r2SCAN run on ScWC2 [P63/mmc] finished: volume = 11.1 Å³ per atom
r2SCAN run on Zr6NiSb2 [P-62m] finished: density = 7.34 g/cm³, decomposition energy ΔEd (compound minus competing phases) = -46 meV atom⁻¹, cohesive energy per atom = 5.53 eV atom⁻¹, density of states at the Fermi energy = 0.73 per eV per atom
r2SCAN run on Ti6CN3 [P21/m, #11] finished: volume = 11.1 Å³ per atom
LDA run on HgRh2Mg2 [Cmcm, #63] finished: formation energy per atom = -0.29 eV atom⁻¹
r2SCAN run on HfBaSeS2 [Pnma, #62] finished: formation energy per atom = -2.07 eV atom⁻¹
r2SCAN run on Mo14K4N21(0001) [R3, #146] finished: specific surface energy = 0.67 J/m^2
r2SCAN run on Mo8WRb8Sb6TeO48(100) [C2, #5] finished: specific surface energy = 0.68 J/m^2
G0W0 from r²SCAN run on MgCdSiS4 [I-4] finished: min. Eg^dir (G0W0, r2SCAN start) = 5.00 eV, energy of the minimum direct gap above Eg in r²SCAN-based G₀W₀ = 0.37 eV
r2SCAN run on Zn12Ni34N11(010) [Cmmm, #65], another cut, no spin finished: specific surface energy = 1.57 J/m^2
r²SCANh run on Mo6AuLa3O24 [P1, #1] finished: volume = 15.3 Å³ per atom
HSE06 run on magnesium oxalate (MgC2O4) [P21/c, #14] finished: calculated minimum vertical gap between the valence and conduction bands = 5.30 eV
r2SCAN run on Ti2Pt2Li2O9 [P-3c1, #165] finished: magnetization M = 0.00 Bohr magnetons per atom